Simulation summary

Task: estimate the AM05 result for monoclinic YScSi2O7 (space group C2/m, no. 12) (C2-type order, 67% pairs of dissimilar atoms) (remark: doubtful: it includes the strain energy of another functional's geometry).
Answer: energy measured from that of the C2 ordering with an unlike-pair fraction of 100% 0.674 meV/atom

Q: What does PET-MAD-S 1.6 (machine-learned potential) give for SeS (space group P1) (P1 order with 67% unlike pairs) (remark: doubtful: it includes the strain energy of another functional's geometry)?
A: The energy measured from that of the C2 ordering with an unlike-pair fraction of 100% is -9.384 meV/atom.